{"compound": "quartz (SiO2)", "space_group": "P3_221", "system": "complex of As incorporated on the Si sublattice and Mg incorporated on the Si sublattice (As_Si–Mg_Si), 0 charge state, S = 1/2, symmetry close to C1", "method": "r²SCAN on HSE06 geometries", "remark": "HSE06, which gave the structure, may spread the hole too far", "sum of As atomic spin populations [electrons]": 0.00, "sum of Mg atomic spin populations [electrons]": -0.01, "sum of O atomic spin populations [electrons]": 1.01, "sum of Si atomic spin populations [electrons]": 0.00}
{"compound": "monoclinic ZrO2", "space_group": "P2_1/c", "system": "As incorporated on the O sublattice (As_O), +2 charge state, spin-1/2, at the O site with 3 Zr neighbors at an average distance of 2.09 Å, near-C1 symmetry", "method": "r²SCAN on HSE06 geometries", "remark": "this charge is never the stable one", "sum of As atomic spin populations [electrons]": 0.50, "sum of O atomic spin populations [electrons]": 0.33, "sum of Zr atomic spin populations [electrons]": 0.17}
{"compound": "diamond cubic Si", "system": "complex of As at a substitutional site and Pt at a substitutional site (As_Si–Pt_Si), q = 0, S = 1/2, approximate Cs symmetry", "method": "PBEsol on HSE06 geometries", "sum of As atomic spin populations [electrons]": 0.02, "sum of Pt atomic spin populations [electrons]": 0.17, "sum of Si atomic spin populations [electrons]": 0.81}
{"compound": "zinc-blende GaAs", "space_group": "F-43m", "system": "vacancy of As next to a vacancy of Ga, charge -1, spin 1/2, about Cs symmetry", "method": "DD-PBE0 on HSE06 geometries", "remark": "this charge is never the stable one", "sum of As atomic spin populations [electrons]": 0.29, "sum of Ga atomic spin populations [electrons]": 0.71}
{"compound": "4H-SiC", "space_group": "P63mc", "system": "As on Si's site next to O on C's site, 4H polytype, charge +2, spin 1/2, on the hexagonal site of C and the quasi-cubic site of Si, about Cs symmetry", "method": "DD-PBE0 on HSE06 geometries", "sum of As atomic spin populations [electrons]": 0.44, "sum of C atomic spin populations [electrons]": 0.31, "sum of O atomic spin populations [electrons]": 0.11, "sum of Si atomic spin populations [electrons]": 0.13}
{"compound": "β-Si3N4", "space_group": "P63/m", "system": "As on N's site, charge +1, spin 1/2, on the N site with 3 Si at a mean 1.73 Å, about C3h symmetry", "method": "PBEsol on HSE06 geometries", "remark": "this charge is never the stable one", "sum of As atomic spin populations [electrons]": 0.55, "sum of N atomic spin populations [electrons]": 0.38, "sum of Si atomic spin populations [electrons]": 0.07}